Computed values

At the GW (G0W0@r2SCAN) level, CaSiF6 (space group P312) (start: r²SCAN) shows a calculated band gap of 13.10 eV.